Computed values

compound; case; method; remark; result
gaseous FeOF; name: fluorooxoiron; binary-encounter-Bethe (BEB) theory on G0W0 levels//ωB97X-D3(BJ); "not checked against measurements; a ground state's spin is unsure"; "peak total electron-impact ionization cross section 6.35 Å²; electron energy at the peak of the ionization cross section 110 eV"
S diffusion toward the bulk at the Si-terminated ZrSi2(021) surface; axes c < a < b, 1.6 S atoms/nm², from the most stable surface site to the most stable site within 2.58 Å below the surface; r2SCAN+rVV10 + harmonic transition-state theory on rescaled rev-vdW-DF2 geometries and vibrations; not checked against measurements; "log10 of the rate constant in s⁻¹ (200 °C) -40.2; log10 of the rate constant in s⁻¹ (300 °C) -31.0; log10 of the rate constant in s⁻¹ (400 °C) -24.5"
reaction SiH2Cl2* → SiH2Cl* + Cl* on Si-terminated PtSi(011) (axes b < a < c) precovered with 6.3 Cl per nm²; slab cell with a surface area of 1.58 nm²; harmonic transition-state theory on rev-vdW-DF2; "this method missed its lab check on clean surfaces' barriers; the surface itself rearranges; the barrier may be too high, as the path starts above the reactants' lowest state; the layer rearranges into a higher form than its reference, and a lower one may exist"; "log10 of the forward rate constant in s⁻¹ (200 °C) -11.2; log10 of the forward rate constant in s⁻¹ (300 °C) -7.2; log10 of the forward rate constant in s⁻¹ (400 °C) -4.4"
CH3N(CH2)CH2CH2N(CH3)CH3(ads) → CH3N(CH3)CH2CH2N(CH2)CH2(ads) + H(ads) on CoSi2(110) with mixed Co/Si termination; -; harmonic transition-state theory on rev-vdW-DF2; "this method missed its lab check on barriers; the barrier may be too low, as DFT didn't follow the whole path"; "log10 of the forward rate constant in s⁻¹ (200 °C) 2.8; log10 of the forward rate constant in s⁻¹ (300 °C) 4.6; log10 of the forward rate constant in s⁻¹ (400 °C) 5.8; log10 of the backward rate constant in s⁻¹ (300 °C, per site at unit coverages) 5.5"
amorphous gallium-zinc oxide (1:1 Ga:Zn); Ga atom (bonded to 4 O at 1.81 to 1.92 Å), defect-free quenched configuration #5; DFT-r2SCAN; "such values missed their lab check; a learned potential made the glass"; "quadrupole coupling C_Q of ⁷¹Ga -23.4 MHz; field-gradient asymmetry η 0.57"
gaseous B(SH); name: (sulfanyl)boron; G0W0@ωB97X-D3(BJ)//ωB97X-D3(BJ); not checked against measurements; binding energy of occupied level 5 (counted from the highest, with levels of like energy grouped) 24.2 eV
near-interface V_Si in the HfO2/SiO2/Si(110) gate stack; 0.8 Å into the Si from interface 1, the upper (110) face of Si against SiO2, at a site bonded to 1 O + 3 Si, Fermi level at the VBM of Si, against Si; HISS; "one site in one model; not checked against measurements"; formation energy (charge +2) 2.19 eV
Al(CH3CH(CH2)CH3)F(ad) dissociation to AlF(ad) + CH3CH(CH2)CH3(ad) over Ni2Al3(10-11) with Al termination; -; RPBE//rev-vdW-DF2; this method puts whole depositions too far uphill; reaction energy (each species adsorbed separately) -0.41 eV
AlN (aluminium nitride); substitutional Li on the Al site adjacent to substitutional Sc on the Al site (Li(Al)–Sc(Al)), charge +1, spin 3/2, about Cs symmetry, nucleus: Sc with 4 N at 2.03 to 2.08 Å, part of the defect, 3.02 Å from the atom with the most spin; PBEsol on HSE06 geometries; -; net spin on the atom (in its Voronoi cell) 0.011 electrons
CH3C* → CH3* + C* over the Si-terminated HfSi(210) surface, axes b < c < a; -; harmonic transition-state theory on RPBE//rev-vdW-DF2; the surface itself rearranges; log10 of the backward rate constant in s⁻¹ (300 °C, per site at unit coverages) 6.4
layered hexagonal phase of AlN with an yttrium cation fraction of 8.33%, constrained to stay flat; epitaxially strained to the (0001) plane of the wurtzite phase at -3% biaxial strain, single Al44Y4N48 SQS; r2SCAN+rVV10; not checked against measurements; energy relative to the wurtzite film 624.1 meV per formula unit
monoclinic hafnium dioxide; substitutional N on the O site adjacent to substitutional Ti on the Hf site (N(O)–Ti(Hf)), charge +2, spin 1/2, on the O site with 3 Hf at a mean 2.08 Å, about C1 symmetry, nucleus: Hf with 6 O at 2.04 to 2.23 Å and 1 N at 2.34 Å, 2.34 Å from the atom with the most spin; DD-PBE0 on HSE06 geometries; "hardly checked against measurements for such a metal; the isotropic part lacks core polarization"; "isotropic ¹⁷⁷Hf hyperfine coupling a -10.8 MHz; axial ¹⁷⁷Hf hyperfine coupling b (A∥ = a + 2b) -0.48 MHz"